First-principles data

DFT (PBE) run on AuCdSn2 (#164) (remark: doubtful) finished: E − E(P-6m2 order, 50% unlike pairs) = -44.38 meV/atom